First-principles data

* Ba2SeH2 (I4/mmm): r2SCAN+D3(BJ) theoretical E$_g$ (direct) 2.526 eV
* RuLaBa₂O₆ (R3̄, #148), -2% uniaxial strain parallel to [112̄0]: HSE06 (remark: not the ground state) magnetic moment per atom 0.30 μB/atom
* ordered In$_{0.25}$Ga$_{0.75}$P$_{0.5}$Sb$_{0.5}$ (#160): LDA mean atomic volume 25.0 A^3/atom
* Fr$_2$LuAgBr$_6$ (#225): AM05 (remark: doubtful: it includes the strain energy of another functional's geometry) enthalpy of formation -1.55 eV/atom